PtIrVTa [Pmmm] was studied in r²SCAN, where its theoretical Eg^SOC equals 0.00 eV. KFr2H3 [Immm] was studied in r2SCAN + SOC, where its spin-orbit-induced spin splitting in the valence band equals 0.00 meV, its linear spin-splitting coefficient for holes equals 0.00 eV Å, its SOC-induced conduction-band spin splitting equals 0.00 meV and its coefficient α of the linear-in-k spin splitting in the conduction band equals 0.00 eV Å. MnAs3O9 [C2221] was studied in r2SCAN+U, where its valence-band separation Ev1 − Ev2 within the VBM spin channel equals 0.00 eV. Within r²SCAN, CuIrLa2Ge4 [Amm2] is found to have a reflectivity at 450 nm of 44 %, a reflectivity at 550 nm of 48 %, a reflectivity at 633 nm of 51 % and a reflectivity at 650 nm of 52 %. Within r²SCAN, Ba2In2Sn [C2/m] is found to have a C44 of 31.4 GPa, a C55 of 20.9 GPa, a C66 of 14.9 GPa, a C15 of -4.3 GPa, a C25 of 0.5 GPa and a C35 of -6.0 GPa. Within r²SCAN, ZnNi2Hf2 [P4/mbm] is found to have a bulk modulus B of 151 GPa. The 237Np Mössbauer spectrum of NaCaNpCl6 [P-31c] was studied in r²SCAN, where its chemical isomer shift of neptunium with respect to NpAl2 equals 30 mm/s. Within r²SCAN, Pa2FrF11 [Ibam] is found to have a formation energy from the elements of -3.92 eV per atom. fluorite NpO2 was studied in r2SCAN+U, where its number of 6d electrons per neptunium atom in filled states equals 1.3, its centre of gravity of the occupied Np 6d states with respect to the top of the valence band equals -4.22 eV, its number of 5f electrons per neptunium atom in filled states equals 3.7, its centre of gravity of the occupied Np 5f states with respect to the top of the valence band equals -0.97 eV, its number of 2p electrons per oxygen atom in filled states equals 4.7 and its centre of gravity of the occupied O 2p states with respect to the top of the valence band equals -3.27 eV. Within r²SCAN, Ba2ZnAl4Ge3 [P-4m2] is found to have a ρ × λ (worst axis) of 140 ×10⁻¹⁶ Ω m². CuRh2Sb [Fm-3m] was studied in r²SCAN, where its μ0M equals 0.042 T and its Fermi-level spin polarization equals 28 %. Within HSE06, KYbN4H8 [C2/c] is found to have a theoretical energy gap of 4.02 eV. Within r2SCAN+rVV10, ScCaTe2 [R-3m] is found to have a Sc quadrupolar coupling constant CQ (absolute value) of 1.95 MHz, a max. NQR freq. (Sc) of 0.419 MHz and an electric field gradient Vzz at Te of -0.03 ×10²¹ V/m². Within r2SCAN+U, Fe3P6O20 [C2221] is found to have a ⟨V_Bader⟩(Fe) of 8.1 Å³, a ⟨V_Bader⟩(P) of 2.8 Å³ and a ⟨V_Bader⟩(O) of 16.7 Å³. CuPtLaSi2 [I-4m2] was studied in r²SCAN, where its average Bader charge of La equals 1.56 e, its average Bader charge of Pt equals -1.47 e, its average Bader charge of Cu equals -0.11 e and its average Bader charge of Si equals 0.01 e. Within r²SCAN, Sc10C3Sb4 [I4/mmm] is found to have a mean imaginary part of the interband dielectric function from 800 to 2500 nm of 22.